Computed values

## Al4CF6O (R3m)
mBEEF results
remark: doubtful: it includes the strain energy of another functional's geometry
formation energy per atom: -2.2 eV/atom

## Cd3GaSr4 (Pmm2)
DFT (PBEsol) results
formation energy per atom: -0.3 eV/atom

## Ta3MoW2C3 (P3m1)
DFT (LDA) results
remark: doubtful: it includes the strain energy of another functional's geometry
formation energy per atom: -0.4 eV/atom

## NbPd3Zn2 (P4/mmm)
PET-OMat-S (machine-learned potential) results
formation energy per atom: -0.5 eV/atom